formula; space group; case; functional; remark; engineering shear strain at the peak stress [%]
Ru2Al3; #139; Os2Al3-type structure, in shear on (001) along [010], other stresses relaxed; RPBE; not checked against measurements; 21